Q: What does DFT-PBE give for triclinic ordered Sn<sub>0.1</sub>Ge<sub>0.2</sub>Si<sub>0.7</sub> (space group P1)?
A: The mean electron effective mass is 0.26 m_e.

Task: estimate the DFT-PBEsol result for rhombohedral WSiC<sub>2</sub> (space group R3m).
Answer: formation energy 0.3 eV/atom